Computed values

TiTa2NbMo4 (space group R-3m)
functional: HSE06
mean density of states in a window of roughly ±0.2 eV centred on EF: 0.862 states/eV per atom

orthorhombic ordered In₀.₅Al₀.₅As₀.₅Sb₀.₅ (space group Pmn2₁, #31), (110)-oriented surface, 3.7 Å film
functional: PBEsol
VBM depth below vacuum: 5.21 eV

tetragonal SnAuMg₂ (space group P4/mmm, #123), (110)-oriented surface, 13.8 Å film
functional: r²SCAN+rVV10
WF: 3.98 eV

monoclinic CuYS₂ (space group P2₁/c, #14), neutral Cu vacancy, 32-atom cell
functional: r²SCAN
average outward breathing displacement of the defect's nearest neighbours: 0.007 angstrom
largest displacement magnitude among host-lattice atoms: 0.129 angstrom

hexagonal Ni₂ZrSi (space group P6₃/mmc, #194), (101̄0)-oriented surface, 3.4 Å film
functional: r²SCAN+rVV10
WF: 3.58 eV

cubic Al₁₂Mn (space group Im3̄, #204), vanadium substituting for Mn, 1 in 4
functional: MACE-MPA-0 (machine-learned potential)
substitution energy E_sub: -0.04 eV

monoclinic WHfS₄ (space group P2₁, #4)
functional: PBEsol
shear modulus (VRH average): 46.57 GPa
Hill-averaged Young's modulus: 118.5 GPa
Poisson's ratio (Voigt–Reuss–Hill average): 0.273
speed of sound (longitudinal, polycrystalline): 4.360 km s⁻¹
polycrystalline transverse sound velocity: 2.438 km s⁻¹
Debye temperature (elastic): 312.2 K

orthorhombic Ti₂OF₅ (space group Imm2, #44), N substituting for O, 1 in 4
functional: HSE06
cell spin magnetic moment: 3 μ_B
maximum local spin moment: 0.422 μ_B

ScCl2Br (space group C2/m)
functional: r²SCAN+D3(BJ)
K0: 17 GPa

monoclinic Mg₂GeSi₂O₈ (space group C2/m, #12)
functional: MS1
remark: doubtful
mh* (harmonic average over directions): 6.221 m₀

orthorhombic ReTa₃Se₈ (space group Imm2, #44)
functional: r²SCAN
mean density of states in a window of roughly ±0.4 eV centred on EF: 0.364 states/eV per atom

monoclinic ordered NbMoS₃.₅Se₀.₅ (space group Pm, #6), neutral S vacancy (site 1 of 7), 24-atom cell
functional: HSE06+D3(BJ)
mean density of states in a window of roughly ±0.4 eV centred on EF: 0.320 states/eV per atom